Computed values

formula & space group & system & functional & electron affinity [eV] \\
\hline
At2 Cd1 & P$\bar{3}$m1, trigonal & ultrathin sheet, 1-layer-thick film & HLE16 & 4.58 \\
ordered In$_{0.5}$Al$_{0.5}$Te (11$\bar{2}$0) & R3m, rhombohedral & 6.1 Å thick & BEEF-vdW & 4.17 \\
Be1 Na1 P1 (11$\bar{2}$0) & P$\bar{6}$m2, hexagonal & 14.6 Å thick & HSE12s & 3.21 \\
Bi1 Ga1 O6 Te1 (11$\bar{2}$0) & P312, trigonal & 10.4 Å thick & HSE & 4.25 \\
LaPtBi & P63mc & (11-20) surface, 9.4 Å film & GGA-PBEsol & 3.57 \\
H1 Nb1 Po2 & R3m, rhombohedral & ultrathin sheet, 3-layer-thick film & rev-vdW-DF2 & 3.67 \\
Hf3 S2 Se6 Ti1 & C2, monoclinic & ultrathin sheet, 1-layer-thick film & rev-vdW-DF2 & 5.43 \\
Al1 In1 P1 Sb1 (11$\bar{2}$0) & P3m1, trigonal & 8.5 Å thick & vdW-DF2 & 3.90 \\
BaCrO4 & Cmcm & (001) surface, 15.9 Å film & TASK & 4.02 \\
Al2 Ga1 Sb3 (010) & Cc, monoclinic & 19.5 Å thick & HISS+SOC & 3.97 \\
RbHS & R3m & (11-20) surface, 7.7 Å film & HSE & 1.42 \\
As1 Ga3 In1 N3 (010) & Cm, monoclinic & 8.7 Å thick & HISS & 4.07 \\